In4GaP4As in Imm2, (100) surface, 8.2 Å film
functional: TM
EA: 3.9 eV

Be2ZnTe3 in Cc, neutral Zn-on-Be antisite (site 1 of 2), 36-atom cell, from the pure elements
functional: DFT-HSE06
remark: doubtful: it includes the strain energy of another functional's geometry
defect formation enthalpy ΔH_f: -0.1 eV